DFT results

CH2C(O)CCO on the (211) surface of iridium by rev-vdW-DF2 → shortest adsorbate-to-substrate C–Ir bond distance 2.06 Å, shortest adsorbate-to-substrate O–Ir bond distance 2.05 Å, longest C-H bond length in the adsorbate 1.10 Å, d_max(C-C) within the adsorbate 1.49 Å, longest C-O bond length in the adsorbate 1.32 Å